We ran r2SCAN+rVV10 on AuRhF6 (space group C2/m) and found that its exfoliation energy per unit area is 25.2 meV Å⁻², its energy of exfoliation is 82 meV atom⁻¹ and its monolayer ionization potential is 8.09 eV.
We ran r2SCAN with HSE06 band edges on Li_Zn in AsPSiZn (space group I2_12_12_1) and found that its transition level ε(0/1-) measured from the VBM is 0.04 eV and its transition level ε(0/1-) measured down from the CBM is 1.78 eV.
When an AgPt4Sr(100) slab (space group F-43m) (terminated by 2 Pt over Sr) is calculated with DFT (r2SCAN), the workfunction is 4.6 eV.
We ran DFT (r2SCAN) on a Cr2GaNaO8(001) slab (space group C2/m) (terminated by half a layer of Na over O, from the bulk band edges) and found that its conduction band minimum below the vacuum level is 4.0 eV.
We ran r2SCAN with HSE06 band edges on Eu_Li in Li8N2Te (space group I4_1md) (8b site (0, 0.15, 0.18), under growth conditions most favorable to the defect) and found that its defect formation energy at the valence band maximum (q = +2) is -1.10 eV, its defect formation energy at the valence band maximum (q = +1) is -0.17 eV and its defect formation energy at the valence band maximum (q = 0) is 2.96 eV.
We ran hybrid DFT (HSE06) on v_Mg in chalcopyrite As2GeMg and found that its zero-phonon line for electron capture in charge state -1 is 0.96 eV, its Franck–Condon relaxation energy on electron trapping by the -1 charge state is 0.23 eV, its average phonon energy for electron capture in charge state -1 is 21 meV, its S (Huang–Rhys, lower bound) for e⁻ capture at q = -1 is 11.0, its classical barrier for nonradiative electron capture in the -1 charge state is 0.56 eV and its emission peak energy for radiative electron capture in charge state -1 is 0.72 eV.
We ran r2SCAN+rVV10 with HSE06 band edges on kermesite (Sb2OS2) (space group P-1) and found that its p-type doping limit above the VBM is 0.77 eV.
We ran DFT (r2SCAN) on neutral v_Pt in Ga9Pt2Y3 (space group Immm) (platinum chemical potential at its upper limit) and found that its energy of formation with atoms fixed at their unrelaxed positions is 2.57 eV and its Δμ_tot is 0.0 Bohr magnetons.